Compound  Space group  Case  Functional  Remark  Result
CaC2-type lanthanum dicarbide (0 0 1) surface  -  9.8 Å film  r2SCAN meta-GGA  -  density of states within about 0.2 eV of the Fermi level 0.383 states/eV per atom
NaBi  -  (110) thin film, about 12 Å thick ({100} on the underlying cubic axes), with Li for the outermost Na  PBE+rVV10L  doubtful  density of states within about 0.2 eV of the Fermi level 0.615 states/eV per atom
V2RhCoGe2 (1 0 0) surface  Pmn2_1  7.4 Å film  vdW-DF-cx  -  density of states within about 0.2 eV of the Fermi level 0.981 states/eV per atom
CoFe (0 1 0) surface  Cmme  7.9 Å film  WC  -  density of states within about 0.2 eV of the Fermi level 1.062 states/eV per atom; spin polarisation near the Fermi level -70.94 %; largest spin moment on one atom 2.778 μB
WC-type niobium nitride (11-20) surface  -  5.9 Å film  r2SCAN meta-GGA  -  density of states within about 0.2 eV of the Fermi level 0.609 states/eV per atom
Ti2SiGe  C2/m  (100) surface, 6.5 Å film  GGA-PBEsol  -  density of states within about 0.2 eV of the Fermi level 0.688 states/eV per atom
ZrNbN2  P-6m2  -  GGA-PBE  -  density of states within about 0.2 eV of the Fermi level 0.394 states/eV per atom; mean Fermi velocity 4.170 10⁵ m/s
PdNiSi2 (1 0 0) surface  Pmn2_1  6.8 Å film  r2SCAN meta-GGA  -  density of states within about 0.2 eV of the Fermi level 0.413 states/eV per atom
WTiN2 (10-10) surface  P-3m1  4.9 Å film  GGA-PBE  -  density of states within about 0.2 eV of the Fermi level 0.515 states/eV per atom
gold (1 1 0) surface  -  17.3 Å film  PW91  -  density of states within about 0.2 eV of the Fermi level 0.283 states/eV per atom
CaBe2Ge2 (1 0 0) surface  P4/nmm  5.9 Å film  rSCAN  doubtful  density of states within about 0.2 eV of the Fermi level 0.440 states/eV per atom
La2TeI2  R-3m  -  PBE+D3(BJ)  -  density of states within about 0.2 eV of the Fermi level 0.496 states/eV per atom